{"compound": "HfGeSi2O8", "space_group": "I-4m2", "method": "DFT-PBE", "mean electron mass [m_e]": 0.35}
{"compound": "WMoO4", "system": "ultrathin sheet", "method": "optB88-vdW", "mean electron mass [m_e]": 0.43}